NbGaBi (Cc, #9) by WC (remark: doubtful: it includes the strain energy of another functional's geometry) → ΔEf 0.0 eV atom⁻¹
hexagonal Ni2In, P = 6 GPa by PBE → relative change in volume ΔV/V0 -4.003 %